With transition-state theory on ωB97M-V//PBE0-D3(BJ) with Lindemann falloff, we obtain for the gas-phase reaction Ir(hfac)(CO)2 → Ir(CF3)(CO)2 + CF3C(O)CHCO (hfac: hexafluoroacetylacetonate) (remark: this method missed its lab check on main-group rates; the saddle lies below the separated products; a bond opens before this saddle, over an unknown barrier) a log10 of the upper limit to the rate constant in s⁻¹ at 300 °C in 100 Pa of N2 of -10.0.
With a collision-limit estimate on r2SCAN-D4//PBE0-D3(BJ) with Lindemann falloff, we obtain for the gas-phase reaction CH3C(CH2)NH2 → CH2C(CH2)NH2 + H (remark: not checked against measurements) a log10 of the upper limit to the rate constant in s⁻¹ at 300 °C in 100 Pa of N2 of -15.6.